| formula | theory | remark | enthalpy of reaction at 298 K [kJ/mol] |
|---|---|---|---|
| gas-phase reaction Zr(NiPr2)(OMe)3 → ZrH(OMe)3 + iPrN=CMe2 | ωB97M(2)//PBE0-D3(BJ) | not checked against measurements | 167.5 |